Calculated properties

Calculations on cubic TaFe₄Ir (#216) with r2SCAN yield a ΔH_f of -0.15 eV per atom.

Calculations on tetragonal Ca₂Pt₃AuSi₄ (#115) with r2SCAN yield a ΔH_f of -0.89 eV per atom.

Calculations on monoclinic BaCuOsO₆ (#5) with r2SCAN yield a ΔH_f of -1.47 eV per atom.

Calculations on orthorhombic Sr₂GaSbTe₅ (#36) with r2SCAN+rVV10 yield a ΔH_f of -1.04 eV per atom.

Calculations on monoclinic CsMoF₅ (#15) with r2SCAN+U yield a ΔH_f of -2.92 eV per atom.

Calculations on monoclinic PbLaBr₅ (#11) with r2SCAN+rVV10 yield a ΔH_f of -1.70 eV per atom.

With r2SCAN, we obtain for rhombohedral NaRuF₆ (#148) a ΔH_f of -2.33 eV per atom.

Calculations on monoclinic KC₄O₂F₂ (#13) with r2SCAN yield a ΔH_f of -1.13 eV per atom.

Calculations on monoclinic Ni₂PtZn₂ (#12) with r2SCAN yield a ΔH_f of -0.27 eV per atom.

Calculations on tetragonal Zr₃Ni₁₂In (#123) with r2SCAN yield a ΔH_f of -0.33 eV per atom.

Calculations on tetragonal La₂PdPt₃Si₄ (#115) with r2SCAN yield a ΔH_f of -1.16 eV per atom.

Calculations on rhombohedral Cu₄Ga₃ (#148) with r2SCAN yield a ΔH_f of -0.02 eV per atom.

Calculations on MnIrGe (P-62m) with r2SCAN yield a ΔH_f of -0.41 eV per atom.

Calculations on SrZrRh2 (P4/mmm) with r2SCAN yield a ΔH_f of -0.59 eV per atom.

With r2SCAN, we obtain for RbAtF2 (R-3m) a ΔH_f of -2.02 eV per atom.

With r2SCAN, we obtain for monoclinic Ba₅Al₂Sn₅ (#12) a ΔH_f of -0.61 eV per atom.